{"compound": "Sr2OS (11-20) surface", "space_group": "R-3m", "system": "5.9 Å film", "method": "DFT-PBE", "average nearest-neighbor distance [Å]": 2.591, "film thickness t from the outermost nuclear positions [Å]": 4.553, "minimum interatomic distance [Å]": 2.396}
{"compound": "hexagonal GeSb2Te4", "space_group": "R-3m", "system": "(10-11) surface, 7.5 Å film", "method": "DFT-PBE", "average nearest-neighbor distance [Å]": 2.841, "film thickness t from the outermost nuclear positions [Å]": 8.216, "minimum interatomic distance [Å]": 2.742}
{"compound": "SnVO4 (100) surface", "space_group": "Cmmm", "system": "6.5 Å film", "method": "DFT-PBEsol", "average nearest-neighbor distance [Å]": 1.881, "film thickness t from the outermost nuclear positions [Å]": 6.406, "minimum interatomic distance [Å]": 1.721}
{"compound": "GaInNSb (11-20) surface", "space_group": "P3m1", "system": "7.8 Å film", "method": "DFT-PBEsol", "average nearest-neighbor distance [Å]": 2.132, "film thickness t from the outermost nuclear positions [Å]": 7.337, "minimum interatomic distance [Å]": 1.848}
{"compound": "PdCoOSe", "space_group": "R3m", "system": "(11-20) surface, 4.8 Å film", "method": "DFT-PBE", "average nearest-neighbor distance [Å]": 2.018, "film thickness t from the outermost nuclear positions [Å]": 3.626, "minimum interatomic distance [Å]": 1.838}
{"compound": "HfSeTe", "space_group": "P3m1", "system": "sheet, 2 layers", "method": "PBE+D3(BJ)", "average nearest-neighbor distance [Å]": 2.737, "distance between the outermost atomic planes [Å]": 9.771, "mean interlayer spacing ⟨d⟩ [Å]": 6.392}
{"compound": "TlCuSe2 (110) surface", "space_group": "I-42d", "system": "4.1 Å film", "method": "DFT (r2SCAN)", "average nearest-neighbor distance [Å]": 2.400, "film thickness t from the outermost nuclear positions [Å]": 2.399, "minimum interatomic distance [Å]": 2.323}
{"compound": "orthorhombic SnTi3 (001) surface", "system": "7.1 Å film", "method": "DFT-PBE", "average nearest-neighbor distance [Å]": 2.822, "film thickness t from the outermost nuclear positions [Å]": 5.270, "minimum interatomic distance [Å]": 2.762}
{"compound": "Sn2Mo (0001) surface", "space_group": "P6222", "system": "12.3 Å film", "method": "DFT-PBEsol", "average nearest-neighbor distance [Å]": 2.773, "film thickness t from the outermost nuclear positions [Å]": 10.13, "minimum interatomic distance [Å]": 2.670}
{"compound": "ordered IrPdGe0.5Si0.5 (11-20) surface", "space_group": "P3m1", "system": "4.1 Å film", "method": "DFT-PBE", "average nearest-neighbor distance [Å]": 2.421, "film thickness t from the outermost nuclear positions [Å]": 2.252, "minimum interatomic distance [Å]": 2.367}
{"compound": "tetragonal AGS (110) surface", "system": "6.0 Å film", "method": "DFT (r2SCAN)", "average nearest-neighbor distance [Å]": 2.283, "film thickness t from the outermost nuclear positions [Å]": 4.864, "minimum interatomic distance [Å]": 2.161}
{"compound": "Al2NiRu (110) surface", "space_group": "P4/mmm", "system": "12.6 Å film", "method": "DFT-PBEsol", "average nearest-neighbor distance [Å]": 2.491, "film thickness t from the outermost nuclear positions [Å]": 10.53, "minimum interatomic distance [Å]": 2.412}
{"compound": "bcc molybdenum (110) surface", "system": "15.7 Å film", "method": "DFT-PBE", "average nearest-neighbor distance [Å]": 2.686, "film thickness t from the outermost nuclear positions [Å]": 13.23, "minimum interatomic distance [Å]": 2.649}
{"compound": "ordered Mg0.4Zn0.6S (11-20) surface", "space_group": "R3m", "system": "5.8 Å film", "method": "DFT-PBEsol", "average nearest-neighbor distance [Å]": 2.304, "film thickness t from the outermost nuclear positions [Å]": 4.259, "minimum interatomic distance [Å]": 2.237}
{"compound": "ordered NbS1.5Te0.5", "space_group": "Pmn21", "system": "free-standing 2D crystal, 1 layer", "method": "PBE+D3(BJ)", "average nearest-neighbor distance [Å]": 2.513, "distance between the outermost atomic planes [Å]": 3.626, "lattice parameter a [Å]": 3.307, "lattice constant b [Å]": 5.916}
{"compound": "wurtzite gallium(III) arsenide (10-10) surface", "system": "13.7 Å film", "method": "DFT (LDA)", "average nearest-neighbor distance [Å]": 2.413, "film thickness t from the outermost nuclear positions [Å]": 11.97, "minimum interatomic distance [Å]": 2.352}
{"compound": "Ti2Te2P", "space_group": "R-3m", "system": "sheet, 1 layer", "method": "r²SCAN+D3(BJ)", "average nearest-neighbor distance [Å]": 2.593, "distance between the outermost atomic planes [Å]": 6.282, "lattice parameter a [Å]": 3.622}
{"compound": "BaGe5 (110) surface", "space_group": "Imma", "system": "6.3 Å film", "method": "DFT-PBEsol", "average nearest-neighbor distance [Å]": 2.684, "film thickness t from the outermost nuclear positions [Å]": 5.783, "minimum interatomic distance [Å]": 2.512}
{"compound": "Ga2AlAs2Sb", "space_group": "P3m1", "system": "(11-20) surface, 8.2 Å film", "method": "DFT (r2SCAN)", "average nearest-neighbor distance [Å]": 2.469, "film thickness t from the outermost nuclear positions [Å]": 7.176, "minimum interatomic distance [Å]": 2.421}
{"compound": "WTaO4", "space_group": "P-421m", "system": "(100) surface, 7.5 Å film", "method": "DFT-PBE", "average nearest-neighbor distance [Å]": 1.955, "film thickness t from the outermost nuclear positions [Å]": 7.655, "minimum interatomic distance [Å]": 1.875}
{"compound": "B2 ruthenium monoaluminide (110) surface", "system": "8.4 Å film", "method": "DFT-PBEsol", "average nearest-neighbor distance [Å]": 2.568, "film thickness t from the outermost nuclear positions [Å]": 6.311, "minimum interatomic distance [Å]": 2.563}
{"compound": "antifluorite disodium sulfide (110) surface", "system": "11.6 Å film", "method": "DFT-PBE", "average nearest-neighbor distance [Å]": 2.790, "film thickness t from the outermost nuclear positions [Å]": 9.152, "minimum interatomic distance [Å]": 2.760}
{"compound": "ZrHf2Se3Te3", "space_group": "Cm", "system": "free-standing 2D crystal, 2 layers", "method": "PBE+D3(BJ)", "average nearest-neighbor distance [Å]": 2.731, "distance between the outermost atomic planes [Å]": 10.17, "mean interlayer spacing ⟨d⟩ [Å]": 6.477}
{"compound": "ordered Hf0.5Zr0.5C (110) surface", "space_group": "P4/mmm", "system": "11.6 Å film", "method": "DFT-PBEsol", "average nearest-neighbor distance [Å]": 2.278, "film thickness t from the outermost nuclear positions [Å]": 9.283, "minimum interatomic distance [Å]": 2.211}